Within r²SCAN+rVV10 on rescaled rev-vdW-DF2 geometries, Sn in place of one Mo atom 1.4 Å below the Mo(100) surface (remark: the same calculation in rev-vdW-DF2 missed its lab check on pure metals) is found to have a substitution energy referenced to solid α-Sn and solid Mo of 0.43 eV and an energy of segregation from the corresponding site 4.6 Å deep to this site (negative if favorable) of -0.53 eV.
boron replacing one titanium atom 2.8 Å below the C54 TiSi2(131) surface terminated by silicon and titanium (lattice parameters a < b < c, B moves off the lattice site on relaxation) was studied in rev-vdW-DF2 (remark: this method missed its lab check on pure metals; a host atom moved far off its site; metastable, as the impurity lies lower away from the site), where its energy change on replacing one titanium atom with boron drawn from gaseous BH3 less 3/2 H2, the removed atom going to solid titanium equals 2.93 eV.
W in place of one Rh atom 2.2 Å below the stepped Rh(211) surface was studied in RPBE on rescaled rev-vdW-DF2 geometries (remark: the same calculation in rev-vdW-DF2 missed its lab check on pure metals), where its ΔE_sub (W from W(s), Rh to Rh(s)) equals -1.26 eV and its energy of segregation from the corresponding site 4.5 Å deep to this site (negative if favorable) equals -0.38 eV.
Within r²SCAN+rVV10 on rescaled rev-vdW-DF2 geometries, substitutional Ru at a top-layer Si site of the Si-terminated tetragonal MoSi2(112) surface (Ru does not stay on-site when relaxed) (remark: the same calculation in rev-vdW-DF2 missed its lab check on pure metals) is found to have a ΔE_sub (Ru from Ru(s), Si to Si(s)) of 1.44 eV and an energy of segregation from the corresponding site 4.4 Å deep to this site (negative if favorable) of -1.27 eV.
Within BEEF-vdW on rescaled rev-vdW-DF2 geometries, Ta_Ru in the outermost atomic layer of Ru(10-10) (remark: the same calculation in rev-vdW-DF2 missed its lab check on pure metals) is found to have a ΔE_sub (Ta from Ta(s), Ru to Ru(s)) of -0.90 eV and an energy of segregation from the corresponding site 4.6 Å deep to this site (negative if favorable) of -0.12 eV.
Al/Ir-terminated IrAl(110) with one outermost Al atom replaced by As was studied in rev-vdW-DF2 (remark: this method missed its lab check on pure metals), where its energy change on replacing one aluminum atom with arsenic drawn from gaseous AsH3 less 3/2 H2, the removed atom going to solid aluminum equals 0.02 eV and its energy of segregation from the corresponding site 4.4 Å deep to this site (negative if favorable) equals -2.59 eV.
Within RPBE on rescaled rev-vdW-DF2 geometries, F in place of one Ir atom 0.7 Å below the stepped Ir(211) surface (F relaxes off the site) (remark: the same calculation in rev-vdW-DF2 missed its lab check on pure metals; metastable, as the impurity lies lower away from the site) is found to have a substitution energy of F for Ir (F referenced to gas-phase HF minus ½ H2, Ir to solid Ir) of 2.00 eV and an energy of segregation from the corresponding site 4.6 Å deep to this site (negative if favorable) of -2.66 eV.
Pd in place of one Ni atom 0.5 Å below the Ni/Si-terminated NiSi(111) surface (axes b < a < c) was studied in RPBE on rescaled rev-vdW-DF2 geometries (remark: the same calculation in rev-vdW-DF2 missed its lab check on pure metals), where its substitution energy of Pd for Ni relative to solid Pd and ferromagnetic bulk Ni equals -0.20 eV and its energy of segregation from the corresponding site 4.0 Å deep to this site (negative if favorable) equals -0.40 eV.